## Pb4GaTaO8 in Cmmm, #65, lattice parameters set to Ba4GaTaO8 values
DFT (r2SCAN) results
remark: doubtful
harmonic mean of the directional hole effective masses: 0.573 m_0

## Mg4Zn2S3Te3 in P3m1, #156
DFT (LDA) results
harmonic mean of the directional hole effective masses: 0.374 m_0

## CH4 in I-43m
rVV10 results
remark: doubtful
harmonic mean of the directional hole effective masses: 1.925 m_0

## C2N2Se3 in Pnma, #62, external pressure of 3 GPa
r²SCAN+D3(BJ) results
remark: doubtful
harmonic mean of the directional hole effective masses: 1.710 m_0